compound, symmetry, case, theory, result
orthorhombic B₆FeV, "Pmn2₁, No. 31", -, r2SCAN meta-GGA, formation energy -0.33 eV/atom
triclinic CrO₈SiTe, "P1̄, No. 2", -, r2SCAN+rVV10, magnetic moment 0.00 μB/atom
tetragonal AlGa₂Nb(0 0 1) slab, "I4̄m2, No. 119", -, r2SCAN meta-GGA, surface energy 1.76 J/m2
Na2AlWO5F, Imma, -, r2SCAN meta-GGA, formation energy -2.61 eV/atom
half-Heusler LiMgSb, -, H in an interstitial position (Hᵢ), r2SCAN+rVV10, binding energy of one added H atom -1.81 eV; volume that one added H atom takes up 7.3 Å³; change of the cell's net moment with one H atom added 0.00 μB
Na4MgNiTi2O8, P4/mmm, -, r2SCAN+U, largest atomic moment 1.68 μB; magnetisation 0.00 T; lead of parallel spins over the best other order -68 meV per magnetic atom
rhombohedral BeMn₁₅Nb₁₅V(112̄0) slab, "R3m, No. 160", NSP calculation, r2SCAN meta-GGA, surface energy 2.85 J/m2
trigonal Nb₉Se₁₆, "P3̄m1, No. 164", -, vdW-DF-cx, volume 20.7 Å³/atom
orthorhombic Mo₂Ni₃Pd₃W(1 1 2) slab, "Pmmn, No. 59", NSP calculation, r2SCAN meta-GGA, work function 4.67 eV
rhombohedral ordered MgTe₀.₈Se₀.₂, "R3m, No. 160", elements: metals, HSE06+D3, energy of the cheapest swap of two unlike atoms 6.11 eV
monoclinic Ca₃GeS₄Y₂, "Cm, No. 8", -, HSE06 hybrid DFT, computed least direct gap 0.69 eV; computed band gap with spin-orbit coupling 0.68 eV
In3GaTe4, I-42m, -, HSE06 hybrid DFT, computed band gap 0.15 eV